| Compound | System | Method | Remark | +1/0 thermodynamic transition level with respect to the VBM of bixbyite In2O3 [eV] |
|---|---|---|---|---|
| O vacancy near the interface of amorphous Al2O3 on the (001) surface of bixbyite In2O3 | 0.1 Å into the amorphous Al2O3 from interface 1 | HISS | one site in one model; a metastable level in HSE06; includes a wider rearrangement of the stack; the same calculation in HSE06 missed its lab check | 2.71 |